First-principles data

When Cs$_{2}$Ag$_{4}$La$_{2}$Bi$_{2}$Te$_{9}$ (space group C2/m) (temperature: 300) is calculated with Boltzmann equation in PET-MAD, on a structure that the potential relaxed and DFT didn't, the mean relative phonon linewidth at 300 K (BTE, machine-learning potential) is 8.59 %.
When Ni(BrO$_{3}$)$_{2}$ (space group P2$_{1}$) (temperature: 300) is calculated with Boltzmann equation in PET-OMat, on a structure that the potential relaxed and DFT didn't, the mean relative phonon linewidth at 300 K (BTE, machine-learning potential) is 5.00 %, the ratio of coherences' conductivity κ$_{C}$ to total lattice thermal conductivity at 300 K (Boltzmann equation, machine-learned force field) is 23.00 %, the 4-phonon scattering normalised by total scattering for heat-transporting modes at 300 K (phonon Boltzmann equation, MLFF) is 23.0 % and the thermal-conductivity-weighted median phonon mean free path at 300 K from the BTE with a machine-learning interatomic potential is 12.3 nm.
When Ba$_{3}$CoO$_{6}$ (space group P$\bar{1}$) (temperature: 300) is calculated with Boltzmann equation in PET-OMat, on a structure that the potential relaxed and DFT didn't, the mean relative phonon linewidth at 300 K (BTE, machine-learning potential) is 27.28 %.
When RbKWO2F4 (space group Ama2) (temperature: 300) is calculated with Boltzmann equation in PET-MAD, on a structure that the potential relaxed and DFT didn't, the mean relative phonon linewidth at 300 K (BTE, machine-learning potential) is 9.40 %.